Computed values

[r2SCAN+rVV10] β-Si3N4(0001) with 6.0 surface NH2 and 6.0 surface NH species per square nanometre, reaction N-H* + HfBr4 → N-HfBr3* + HBr (first ligand exchange), 1.50 nm² cell (remark: this method missed its lab check on barriers; a lower path may exist): activation energy from the adsorbed state = 0.74 eV